Computed values

Crystal; Symmetry; Functional; Volume [Å³ per atom]
Mg2Sc2AlGaO8; Pm, #6; GGA-PBEsol; 11.0